First-principles data

DFT (LDA) run on PdRhFe2 [No. 123] (remark: not the ground state) finished: computed VBM–CBM gap = 0.00 eV
PET-OMat-S (machine-learned potential) run on Al3Ni3TaTi [No. 160] finished: lowest Γ-point phonon frequency excluding acoustic modes (imaginary reported as negative) = 81.69 cm^-1